| Compound | Case | Theory | Remark | Shortest Hf–O bond length [Å] | Length of the longest hafnium–oxygen bond [Å] |
|---|---|---|---|---|---|
| hydroxylated monoclinic HfO2(-111), with 2.3 terminal OH and 2.3 bridging OH per nm² | surface Hf atom (bonded to 7 O; 1.8 Å below the adsorbate-free surface's top heavy atom) beside intact adsorbed TaCl5, coverage 0.76 per nm² | r²SCAN+rVV10 | a bond of the surface opens | 2.05 | 2.26 |